DFT results

Within HSE06 hybrid DFT, CoPO4 in I-4 is found to have a calculated least direct gap of 3.22 eV.
Within r2SCAN meta-GGA, MgInGa$_6$ in Pmm2, No. 25 is found to have a permittivity at 633 nm (ε1) of -34 and a permittivity at 633 nm (ε2) of 31.
Ti$_5$Fe$_4$Ir in P4/mmm, No. 123 was studied in r2SCAN meta-GGA, where its reflectance (450 nm) equals 48 %, its reflectance (550 nm) equals 50 %, its reflectance (633 nm) equals 53 % and its reflectance (650 nm) equals 53 %.
Pd$_6$AgAu in P4/mmm, No. 123 was studied in r2SCAN meta-GGA (remark: metallic, and in good metals electrons carry most of the heat), where its bulk over shear modulus equals 3.34, its longitudinal sound speed equals 4.29 km/s, its transverse sound speed equals 1.98 km/s, its mean sound speed equals 2.24 km/s, its Debye temperature equals 267 K and its minimum lattice thermal conductivity equals 0.74 W/(m K).
MnFeB$_3$ in Cmcm, No. 63 was studied in r2SCAN meta-GGA, where its volume equals 8 Å³/atom.
Within r2SCAN+rVV10, CaAgBi in P6$_3$mc, No. 186 is found to have a mean Bader basin volume (Ca) of 14.9 Å³, a mean Bader basin volume (Ag) of 25.3 Å³ and a mean Bader basin volume (Bi) of 38.0 Å³.
Within r2SCAN+U, HfV3O9 in Cc is found to have a log moment slope with log volume of 0.13 and a hydrostatic bulk modulus of 35.5 GPa.
PdSnS in Pca2$_1$, No. 29 was studied in r2SCAN meta-GGA, where its nearest neighbours (Pd–S) equals 2.50 Å and its nearest neighbours (Sn–S) equals 2.51 Å.
Co$_3$Ni in Pm$\bar{3}$m, No. 221 was studied in r2SCAN meta-GGA, where its elastic constant (C11) equals 254 GPa, its elastic constant (C12) equals 193 GPa and its elastic constant (C44) equals 167 GPa.
Zr$_4$Cu in I4/m, No. 87 was studied in r2SCAN meta-GGA, where its quadrupole coupling size (Cu) equals 11.2 MHz and its highest NQR line (Cu) equals 5.59 MHz.
ZrNiZn$_2$ in Pmmn, No. 59 was studied in r2SCAN meta-GGA, where its resistivity times mean free path along worst axis equals 19.1 ×10⁻¹⁶ Ω m².
half-Heusler HfRuSb was studied in r2SCAN meta-GGA, where its shear modulus equals 51.4 GPa, its Young's modulus equals 139 GPa, its Poisson ratio equals 0.35, its density equals 10.7 g/cm³, its hydrostatic bulk modulus equals 154 GPa and its universal anisotropy index equals 0.14.